{"compound": "gaseous SbH(tBu)2", "system": "name: bis(tert-butyl)hydridoantimony", "method": "ωB97M-V//ωB97X-D3(BJ)", "remark": "the ion is at best metastable", "proportion of Sb 5p character in the extra electron's orbital in the optimised anion structure [%]": 48, "proportion of C 2p character in the extra electron's orbital in the optimised anion structure [%]": 21, "proportion of H 1s character in the extra electron's orbital in the optimised anion structure [%]": 12, "proportion of C 2s character in the extra electron's orbital in the optimised anion structure [%]": 7, "fraction of the excess-electron orbital not spanned by the occupied free-atom shells at the anion equilibrium geometry [%]": 10, "root-mean-square radius of the excess electron's orbital at the optimized anion geometry [angstrom]": 2.4}